DFT results

r2SCAN meta-GGA predicts that HgBr [#139] has a mh* along the heaviest direction of 5.00 m_e, a splitting between the top two valence bands at the VBM of 0.78 eV, a smallest vertical gap to the next band up among states near the conduction band edge of 4.23 eV, a minimum splitting between the top two valence bands near the VBM of 0.49 eV, a larger of the average electron and hole effective masses in r2SCAN of 0.89 m_e and an electron–hole mass asymmetry at the r²SCAN level (larger mean mass divided by smaller) of 2.55.
r2SCAN meta-GGA predicts that BaIn2Mo2O8 [#166] has a crystallographic density Dx of 4.39 g/cm³ and a cohesion energy of 5.26 eV/atom.
r2SCAN+D4 predicts that NbNS [#59] has a net magnetization of 0.00 μB/atom.
r2SCAN meta-GGA gives YRh3CdIn [#156] a ΔEf of -0.61 eV/atom.
r2SCAN+rVV10 predicts that K2PtAs2 [#63] has a volume of 26.6 Å3/atom.
DFT (PBEsol) predicts that Ru3Sn7 [#229] has a direction-averaged CLTE (PBEsol, full QHA, T = 300 K) of 10.2 10⁻⁶/K, a fraction of the positive thermal expansion canceled by negative-Grüneisen modes at 300 K (PBEsol) of 0.0 % and a mismatch between the PBEsol mean linear thermal expansion coefficient over 300–1000 K and 8 × 10⁻⁶ K⁻¹ of 2.0 10⁻⁶/K.
r2SCAN+rVV10 predicts that Cd2As3I [#15] has an electron DOS mass of 0.49 m_e, an electron effective mass in the lightest direction of 0.21 m_e, an electron effective mass in the heaviest direction of 0.63 m_e, an energy separation to the next conduction band at the CBM of 1.09 eV, a hole density-of-states effective mass of 1.01 m_e and a hole effective mass in the lightest direction of 0.41 m_e.
G0W0 from r2SCAN (with r2SCAN's spin-orbit coupling added) gives KNaSb2S4 [#5] a calculated lowest direct G₀W₀ quasiparticle gap including SOC of 2.32 eV and a calculated minimum direct gap minus fundamental gap from G0W0 with spin-orbit coupling of 0.00 eV.
r2SCAN meta-GGA gives ZrSn2S6 [#164] a crystallographic density Dx of 3.97 g/cm³, a ΔE vs. competing phases of 0 meV per atom and a cohesion energy of 4.25 eV/atom.
r2SCAN meta-GGA predicts that Ti2B2C [#194] has a ΔEf of -1.05 eV/atom.
DFT (PBEsol) gives cuprostibite (Cu2Sb) a crystallographic density Dx of 8.74 g/cm³ and a density of states at the Fermi energy of 0.29 per eV per atom. Measurements on it find a density of 8.339 g/cm³.
r2SCAN+rVV10 gives Li2HgBr2 [#139] a net magnetization of 0.00 μB/atom.
r2SCAN+rVV10 gives KTaSeF4 [#36] a net magnetization of 0.00 μB/atom.
r2SCAN+rVV10 predicts that Sr3Sb2O3Te3 [#160] has a net magnetization of 0.00 μB/atom.
DFT (PBEsol) predicts that Li2HgBr4 [#121] has a max. thickness-shear k² of 9.8 %, a maximum e31,f of 0.28 C/m² and a max. harvester FoM e31,f²/ε of 1.1 GPa.
r2SCAN+rVV10 gives ReSnAs [#12] a calculated bandgap of 0.00 eV.